At the DD-PBE0 on HSE06 geometries level, the complex formed by Ga on a lattice site and Au on a lattice site (Ga_Si–Au_Si) in diamond cubic Si [Fd-3m] (charge -1, spin 1/2, about Cs symmetry, nucleus: Si with 4 Si at 2.35 to 2.37 Å, 2.36 Å from the atom with the most spin, mean of 2 alike) shows a Voronoi spin population of the atom of 0.039 electrons.
According to r2SCAN+rVV10, Sr,Nb-codoped polar orthorhombic Hf0.5Zr0.5O2 (Pca2₁) with 6.25% Sr and 12.5% Nb on the cation sites (cell and ions relaxed to zero stress, single Hf13Zr13Nb4Sr2O64 SQS cell, single-domain state, 1 along the long axis, 3 along P measured from the fluorite phase) (remark: not checked against measurements) has a C11 of 322 GPa, a C22 of 364 GPa, a C33 of 380 GPa, a C23 of 128 GPa, a C13 of 104 GPa and a C12 of 126 GPa.